{"compound": "hafnium oxide", "space_group": "Pca2_1", "system": "complex formed by an O vacancy and a Hf vacancy, charge -1, spin 1/2, on the O site with 3 Hf at a mean 2.10 Å, about C1 symmetry, nucleus: Hf with 7 O at 2.03 to 2.25 Å, 2.08 Å from the atom with the most spin", "method": "PBEsol on HSE06 geometries", "remark": "this charge is never the stable one; the electron may be partly the host's own", "net spin on the atom (in its Voronoi cell) [electrons]": -0.011}
{"compound": "c-silicon", "system": "complex formed by a Si interstitial and a substitutional In impurity, charge 0, spin 1/2, about Cs symmetry, nucleus: Si with 4 Si at 2.35 to 2.40 Å, 2.73 Å from the atom with the most spin", "method": "r2SCAN on HSE06 geometries", "remark": "probably depends on the cell's size", "net spin on the atom (in its Voronoi cell) [electrons]": 0.029}
{"compound": "4H-silicon carbide", "system": "complex formed by a C vacancy and a Ti-for-Si substitution, 4H polytype, charge -1, spin 1/2, on the hexagonal site of C and the quasi-cubic site of Si, about Cs symmetry, nucleus: Si with 3 C at 1.90 to 1.91 Å and 1 Ti at 2.63 Å, 2.63 Å from the atom with the most spin", "method": "r2SCAN on HSE06 geometries", "net spin on the atom (in its Voronoi cell) [electrons]": 0.014}
{"compound": "sapphire (alumina)", "system": "complex formed by an O interstitial and a C-for-Al substitution, charge +2, spin 1/2, about C1 symmetry, nucleus: Al with 6 O at 1.82 to 2.00 Å, 1.92 Å from the atom with the most spin", "method": "DD-PBE0 on HSE06 geometries", "net spin on the atom (in its Voronoi cell) [electrons]": -0.006}
{"compound": "zinc blende SiGe", "space_group": "F-43m", "system": "complex formed by a Si vacancy and a Ge vacancy, an ordered alloy, charge -1, spin 1/2, about C1 symmetry, nucleus: Ge with 3 Si at 2.39 to 2.41 Å, with the most spin", "method": "DD-PBE0 on HSE06 geometries", "remark": "the ground state is unsure; sensitive to the k-mesh", "net spin on the atom (in its Voronoi cell) [electrons]": 0.217}
{"compound": "HfZrO4", "space_group": "Pc", "system": "vacancy of O next to interstitial H, polar orthorhombic phase, Hf and Zr in alternate (001) planes, charge -2, spin 1/2, on the O site with 1 Hf and 2 Zr at a mean 2.11 Å, about C1 symmetry, nucleus: Hf with 1 H at 2.02 Å and 6 O at 2.03 to 2.19 Å, 3.7 Å from the atom with the most spin", "method": "DFT-HSE06", "net spin on the atom (in its Voronoi cell) [electrons]": 0.015, "net s spin on the atom (in its PAW sphere) [electrons]": 0.001, "net p spin on the atom (in its PAW sphere) [electrons]": 0.001, "net d spin on the atom (in its PAW sphere) [electrons]": 0.016}
{"compound": "low quartz (silica)", "system": "complex formed by a C-for-Si substitution and a C-for-O substitution, charge +1, spin 1/2, about C1 symmetry, nucleus: Si with 4 O at 1.59 to 1.70 Å, 4.01 Å from the atom with the most spin", "method": "DFT-HSE06", "net spin on the atom (in its Voronoi cell) [electrons]": 0.003, "net s spin on the atom (in its PAW sphere) [electrons]": 0.001, "net p spin on the atom (in its PAW sphere) [electrons]": 0.001, "net d spin on the atom (in its PAW sphere) [electrons]": 0.001}
{"compound": "monoclinic ZrO2", "space_group": "P21/c", "system": "interstitial O, charge -1, spin 1/2, about C1 symmetry, nucleus: Zr with 7 O at 2.06 to 2.29 Å, 3.19 Å from the atom with the most spin", "method": "DD-PBE0 on HSE06 geometries", "remark": "this charge is never the stable one", "net spin on the atom (in its Voronoi cell) [electrons]": -0.006}
{"compound": "β-Si3N4", "space_group": "P63/m", "system": "interstitial O, charge +1, spin 1/2, about C1 symmetry, nucleus: Si with 1 O at 1.66 Å and 3 N at 1.68 to 1.70 Å, 2.73 Å from the atom with the most spin", "method": "PBEsol on HSE06 geometries", "net spin on the atom (in its Voronoi cell) [electrons]": 0.014}
{"compound": "zirconium silicate", "space_group": "I4_1/amd", "system": "O vacancy, charge -1, spin 1/2, about Cs symmetry, nucleus: Si with 3 O at 1.68 to 1.69 Å, 3.25 Å from the atom with the most spin", "method": "r2SCAN on HSE06 geometries", "net spin on the atom (in its Voronoi cell) [electrons]": 0.037}
{"compound": "A-lanthanum oxide", "system": "complex formed by a H interstitial defect and a H interstitial defect, charge -1, spin 1/2, about C2 symmetry, nucleus: La with 7 O at 2.35 to 2.76 Å, 4.81 Å from the atom with the most spin, mean of 2 alike", "method": "r2SCAN on HSE06 geometries", "remark": "this charge is never the stable one", "net spin on the atom (in its Voronoi cell) [electrons]": 0.004}
{"compound": "wurtzite gallium nitride", "space_group": "P6_3mc", "system": "complex formed by a N vacancy and a Fe-for-Ga substitution, charge +3, spin 5/2, about C3v symmetry, nucleus: Fe with 4 N at 1.90 to 2.33 Å and 3 Ga at 2.71 Å, part of the defect and with the most spin", "method": "DFT-HSE06", "net spin on the atom (in its Voronoi cell) [electrons]": 4.077, "net s spin on the atom (in its PAW sphere) [electrons]": 0.037, "net p spin on the atom (in its PAW sphere) [electrons]": 0.080, "net d spin on the atom (in its PAW sphere) [electrons]": 3.856}
{"compound": "wurtzite zinc oxide", "space_group": "P6_3mc", "system": "C-for-O substitution, charge +1, spin 3/2, about C3v symmetry, nucleus: Zn with 4 O at 1.96 to 1.99 Å, 3.81 Å from the atom with the most spin, mean of 6 alike", "method": "r2SCAN on HSE06 geometries", "remark": "this charge is never the stable one", "net spin on the atom (in its Voronoi cell) [electrons]": -0.001}